Formula	Symmetry	Case	Functional	Remark	Result
IrO8Ru3	No. 71	-	vdW-DF3-opt2	-	V/N 10.5 Å^3/atom
InLiSe2	No. 166	(11-20) surface, 11.7 Å thick film	HSE06	doubtful: it includes the strain energy of another functional's geometry	specific surface energy 0.38 J/m^2
TiW8	No. 139	(110) surface, 13.4 Å thick film	r2SCAN	-	E_vac − EF 4.89 eV
Rh3Ti2	-	(001)-cut slab, ~8 Å thick, outermost Rh replaced by Ir	MS0	-	calculated energy band gap 0.00 eV
Al3Ga2InN7Sc	No. 8	-	MS0	-	calculated energy band gap 2.34 eV
Au4Sc	No. 87	-	WC	-	density of states within about 0.2 eV of the Fermi energy 0.285 states/eV per atom
chalcopyrite-type CuN2P	-	B incorporated on the P sublattice (B_P), site fraction 1/8	r2SCAN	-	unit-cell edge length a 4.432 angstrom; c-axis length 7.640 angstrom; mean dopant-site bond length (CN = 4) 1.585 angstrom; change in average atomic volume -1.971 %
Co2Ni3Pt4	No. 12	(100) surface, 12.2 Å thick film	r2SCAN	-	specific surface energy 2.15 J/m^2
Mn5Nb4Zr	No. 123	-	r2SCAN	-	density of states within about 0.2 eV of the Fermi energy 0.396 states/eV per atom; polycrystalline shear modulus in the Voigt-Reuss-Hill approximation 99.07 GPa; Hill-averaged Young's modulus 257.5 GPa; C11 431.3 GPa; C12 106.8 GPa; C13 107.6 GPa
In2MnNiO6	P21/c	(010) surface, 8.0 Å film	r²SCAN+rVV10	-	maximum local spin moment 2.742 Bohr magnetons
LaOSn	No. 129	N incorporated on the O sublattice (N_O), site fraction 1/8	r2SCAN	-	unit-cell edge length a 4.103 angstrom; c-axis length 8.498 angstrom; mean dopant-site bond length (CN = 4) 2.334 angstrom; change in average atomic volume 1.657 %
Mg2VO4	Fd-3m	-	PBEsol+DMFT	-	largest persistent d-electron local moment in the paramagnet 0.971 Bohr magnetons; largest instantaneous d-shell magnetic moment 1.524 Bohr magnetons
ordered Al0.1In0.3Ga0.6P	No. 1	-	PBEsol	-	E_f -0.35 eV per atom
FeNbNi2	No. 139	-	HSE06	-	magnetization M 0.62 Bohr magnetons per atom
K2NiPbN6O12	Fm-3	P substituting for N, 1 in 12	r2SCAN	-	total spin magnetic moment of the cell 4 Bohr magnetons; maximum local spin moment 1.520 Bohr magnetons
SiTi5	No. 155	-	rev-vdW-DF2	-	density of states within about 0.4 eV of the Fermi energy 1.023 states/eV per atom